{"compound": "O₃S", "space_group": "R3̄c", "method": "DFT-PBE", "remark": "doubtful", "formation energy per atom [eV per atom]": -0.2, "measured": "O3S (β, P21/c): formation enthalpy = -105.92 kcal/mol, or -1.1483 eV/atom (298 K)"}